DFT results

At the PBEsol level, HfN (P6_3mc, hexagonal) shows an enthalpy of formation of -1.4 eV atom⁻¹. In the lab, HfN (Fm-3m) shows a formation enthalpy of -368.84 kJ/mol (298 K). According to LDA, BaCa2Bi2 (Cmc2_1, orthorhombic) (remark: doubtful: it includes the strain energy of another functional's geometry) has an enthalpy of formation of -1.0 eV atom⁻¹. According to PBE+U, Li2Fe3SbO8 (Cc, monoclinic) has an enthalpy of formation of -1.9 eV atom⁻¹. According to PBE+U, Li2ScMnF7 (Imma, orthorhombic) has an enthalpy of formation of -3.4 eV atom⁻¹.